First-principles data

When C4NbTa2Ti (P2/m, no. 10) is calculated with r²SCAN, the lattice constant a is 5.434 Å, the lattice constant b is 3.142 Å, the lattice constant c is 5.440 Å, the density is 10.44 g/cm³, the mean distance to the nearest neighbour is 2.213 Å and the β of the conventional cell is 109.4 °.